Task: estimate the r²SCAN+rVV10 result for atomic neon (one atom) on a freestanding monolayer h-BN nanosheet with a single B-site vacancy (saddle-point configuration for penetration).
Answer: computed Γ-point energy gap Eg in a supercell with 71 sheet atoms 2.35 eV

Q: What does ωB97M-V//r²SCAN+rVV10 give for the ligand transfer F* + Si(CH3)4 → CH3* + SiF(CH3)3, which hands CH3 to a top Sr atom (originally bonded to 7 F) on SrF₂ (111) (cell area 1.29 nm²) (remark: r2SCAN+rVV10 missed its lab check on barriers)?
A: The ΔE‡ relative to the adsorbed state is 2.53 eV, the energy of the TS referenced to the separated reactants is 2.16 eV, the reverse barrier height referenced to the adsorbed products is 1.21 eV and the effective activation energy Ea,eff (largest uphill climb from any state to a later one, desorption included) is 2.53 eV.

Task: estimate the GGA-PBEsol result for hydrogen at the coherent Ir(111)//Ru(0001) interphase boundary (one impurity atom per 0.77 nm², near-coincidence match of 1:1 surface cells, in-plane rotation 0°, misfit accommodated by straining the ruthenium 0.5% and 0.5%) (remark: the same calculation in r2SCAN missed its lab check; an idealized interface, with no sites tried inside the Ru; the conductor would break within itself first).
Answer: change in Griffith work of interfacial separation per solute atom (Rice-Wang, negative if embrittling), solute on the iridium fracture surface -1.09 eV

Task: estimate the r²SCAN-D4//PBE0-D3(BJ) result for the gas-phase reaction MoCl3(NH2)2 → MoCl3(NH2) + NH2 (remark: not checked against measurements).
Answer: BDE at 298 K 246.3 kJ/mol

Task: estimate the RPBE//rev-vdW-DF2 result for H transfer from adsorbed SiH₃N(C(CH₃)(NCH(CH₃)₂))(CH(CH₃)₂) to the Ni/Si-terminated NiSi(111) surface (forming SiH₂N(C(CH₃)(NCH(CH₃)₂))(CH(CH₃)₂)* and H*).
Answer: saddle-point energy with respect to the gaseous reactant 1.03 eV

Task: estimate the optB88-vdW//rev-vdW-DF2 result for adsorbed SiBr₂CH₃ on the silicon-terminated (210) surface of HfSi (indexed with b < c < a) (remark: the same calculation in rev-vdW-DF2 missed its lab check).
Answer: formation energy ΔEf with respect to gaseous CH₄, SiH₄, HBr and H₂ -3.46 eV

Task: estimate the DD-RSH-CAM result for interstitial C (Cᵢ) in YAl₃N₄ [Cm] (alloy with ordered site occupancies).
Answer: minimum C–N interatomic distance in charge state +4 1.20 Å, minimum C–N interatomic distance in charge state +2 1.33 Å, minimum C–N interatomic distance in charge state +1 1.22 Å, minimum C–N interatomic distance in charge state 0 1.31 Å, minimum C–N interatomic distance in charge state -1 1.39 Å and minimum C–N interatomic distance in charge state -2 1.51 Å

Task: estimate the r²SCAN with HSE06 band edges result for Zr at the Ta position (Zr_Ta) in B-Ta₂O₅ (chemical potentials referenced to the elemental phases) (remark: not checked against measurements).
Answer: defect formation energy at mid-gap -0.28 eV and ground-state defect charge for EF − EV = Eg/2 -1 e

Q: What does HSE06 on r²SCAN+rVV10 geometries give for wurtzite AlN with Sc on 50% of the cation sites ((0001) film at +1% biaxial strain, one quasi-random Al24Sc24N48 cell, lowest unconstrained path found for polarization reversal in 48 formula units) (remark: not checked against measurements)?
A: The polarization switching barrier is 24.8 meV per formula unit.

Q: What does r²SCAN ΔSCF on r²SCAN+rVV10 geometries give for a surface N atom (bonded to 3 Al, and to Al of the adsorbate; 1.7 Å below the adsorbate-free surface's top heavy atom) beside the adsorbed product of the step N-H* + AlEt3 → N-AlEt2* + C2H6 on AlN(10-10), with one NH2 on each top Al and one H on each top N (coverage 1.08 per nm²) (remark: its lab check passed, but had no case like this; the product may have lower forms)?
A: The N 1s XPS binding energy referred to the vacuum level of the surface before adsorption and calibrated to a single measured peak is 400.88 eV, the N 1s core-level shift with respect to the substrate line is 0.02 eV, the initial-state contribution to the substrate-referenced nitrogen 1s binding-energy shift is -0.01 eV and the final-state (screening) contribution to the N 1s binding energy shift from the substrate line is 0.03 eV.

Task: estimate the r²SCAN result for an O atom (bonded to 2 Ga and 2 Zn at 1.86 to 2.15 Å) in amorphous-phase InGaZnO₄ (non-defective cell, melt-quench realization 1) (remark: such values missed their lab check; a learned potential made the glass).
Answer: C_Q(¹⁷O) -3.17 MHz and ηQ 0.67

Q: What does PBEsol + dilute-defect thermodynamics give for Al on the Ti site (Al_Ti) in Al₂Ti [Cmmm] (a < b setting) (remark: not checked against measurements)?
A: The apparent activation energy of defect formation at 300 °C in the perfectly stoichiometric compound is 1.12 eV, the apparent activation energy of defect formation at 300 °C for a 0.2 at.% Al excess is 0.00 eV and the apparent activation energy of defect formation at 300 °C for a 0.2 at.% Ti excess is 2.24 eV.